optB88-vdW predicts that La$_3$Zn$_2$N$_3$P$_2$ (I4/mmm) has a near-Fermi-level density of states (DOS, window half-width ≈ 0.2 eV) of 0.432 states/eV per atom.
LDA predicts that Sc$_2$NbSb (P4/mmm) has a near-Fermi-level density of states (DOS, window half-width ≈ 0.2 eV) of 1.218 states/eV per atom and an average Fermi velocity of 2.885 10⁵ m/s.
PBEsol predicts that ErAlSi2 (P-3m1) has a near-Fermi-level density of states (DOS, window half-width ≈ 0.2 eV) of 1.833 states/eV per atom, a spin polarisation in the vicinity of the Fermi level of -88.54 % and a maximum spin magnetic moment on a single atom of 2.493 μB.
WC gives BiRuO$_3$ (Pm$\bar{3}$m) a near-Fermi-level density of states (DOS, window half-width ≈ 0.2 eV) of 0.719 states/eV per atom, a spin polarisation in the vicinity of the Fermi level of -43.32 % and a maximum spin magnetic moment on a single atom of 0.827 μB.
WC predicts that β-USi2 (P6/mmm) (+2% biaxial strain in the (10-10) plane) has a near-Fermi-level density of states (DOS, window half-width ≈ 0.2 eV) of 1.809 states/eV per atom, an average Fermi velocity of 1.730 10⁵ m/s, a spin polarisation in the vicinity of the Fermi level of 44.86 % and a maximum spin magnetic moment on a single atom of 1.320 μB.
LDA (VWN) predicts that ZrHf$_4$Co (P4/mmm) (lattice fixed to that of ZrTi$_4$Co) has a near-Fermi-level density of states (DOS, window half-width ≈ 0.2 eV) of 0.895 states/eV per atom.
r²SCAN gives Au$_2$Ag$_2$Sn$_3$ (Amm2) (lattice fixed to that of Ni$_2$Ag$_2$Sn$_3$) a near-Fermi-level density of states (DOS, window half-width ≈ 0.2 eV) of 0.315 states/eV per atom.
HSE06 predicts that Y$_4$SnBiS$_2$ (P2/m) has a near-Fermi-level density of states (DOS, window half-width ≈ 0.2 eV) of 0.292 states/eV per atom, a G$_{Hill}$ of 41.55 GPa, a Young's modulus E in the Hill approximation of 103.8 GPa, a Voigt-Reuss-Hill Poisson ratio ν$_{VRH}$ of 0.249, a polycrystalline longitudinal elastic wave velocity v$_l$ of 4.543 km s⁻¹ and a polycrystalline shear wave velocity of 2.626 km s⁻¹.
PBEsol predicts that Nb$_3$Mo$_3$PbGe (R3) has a near-Fermi-level density of states (DOS, window half-width ≈ 0.2 eV) of 0.442 states/eV per atom.
vdW-DF-cx predicts that cubic perovskite YRh$_3$B has a near-Fermi-level density of states (DOS, window half-width ≈ 0.2 eV) of 0.704 states/eV per atom.
PBEsol gives Zr$_6$CSb (R$\bar{3}$) a near-Fermi-level density of states (DOS, window half-width ≈ 0.2 eV) of 0.776 states/eV per atom, a G$_{Hill}$ of 51.08 GPa, a Young's modulus E in the Hill approximation of 132.9 GPa, a second-order elastic constant C$_{11}$ of 178.7 GPa, a second-order elastic constant C$_{12}$ of 65.86 GPa and a second-order elastic constant C$_{13}$ of 79.12 GPa.
SOGGA gives AgCuZnGeTe$_4$ (I$\bar{4}$) a near-Fermi-level density of states (DOS, window half-width ≈ 0.2 eV) of 0.108 states/eV per atom.
r²SCAN predicts that FeNi$_2$Ga (P4/mmm) (at a pressure of 7.5 GPa) has a near-Fermi-level density of states (DOS, window half-width ≈ 0.2 eV) of 0.523 states/eV per atom, an average Fermi velocity of 3.632 10⁵ m/s, a spin polarisation in the vicinity of the Fermi level of -33.70 % and a maximum spin magnetic moment on a single atom of 2.913 μB.
PBEsol gives Sc$_2$Ag$_2$Cu$_2$MgIn (P$\bar{4}$m2) a near-Fermi-level density of states (DOS, window half-width ≈ 0.2 eV) of 0.549 states/eV per atom, a G$_{Hill}$ of 36.89 GPa, a Young's modulus E in the Hill approximation of 97.97 GPa, a second-order elastic constant C$_{11}$ of 159.9 GPa, a second-order elastic constant C$_{12}$ of 42.12 GPa and a second-order elastic constant C$_{13}$ of 83.45 GPa.
r²SCAN gives RuCu$_3$Al$_3$ (R3m) a near-Fermi-level density of states (DOS, window half-width ≈ 0.2 eV) of 0.530 states/eV per atom.
PBEsol gives L12 PtNi3 (Pm-3m) (+1.2% shear strain between [110] and [001]) a near-Fermi-level density of states (DOS, window half-width ≈ 0.2 eV) of 1.631 states/eV per atom, an average Fermi velocity of 2.530 10⁵ m/s, a spin polarisation in the vicinity of the Fermi level of -61.22 %, a maximum spin magnetic moment on a single atom of 0.680 μB, an energy relative to the unstrained structure of 0.741 meV/atom and a tangential stress of 1.710 GPa.